formula	system	method	remark	result
a 6-atom Au cluster on α-cristobalite SiO2(101) with 4.9 single silanols per nm²	lowest heaped or upright form	r2SCAN+rVV10	-	min. d(Au–Au), intracluster 2.58 Å; minimum distance to surface O atoms 2.36 Å; cluster net charge from Bader analysis -0.03 e; Σm_Hirshfeld over the cluster atoms (spin only) 0.0 μB; energy to detach the cluster from the support with its shape held frozen (positive if bound) 1.70 eV
decomposition CH₂NH₂* → CH₂NH* + H* over Si-terminated PtSi(011), indexed with b < a < c	-	rev-vdW-DF2	this method missed its lab check	intrinsic activation energy of the surface step, from the adsorbed reactant 0.93 eV
bond scission of adsorbed BHN(CH₃)₂ that gives BN(CH₃)₂* and H* on molybdenum (321)	-	rev-vdW-DF2	not checked against measurements	ΔE of reaction with adsorbates at infinite separation -0.38 eV
gaseous Co(EtCp)	name: (ethylcyclopentadienyl)cobalt	ωB97X-D3(BJ)	-	E_ZPE 3.813 eV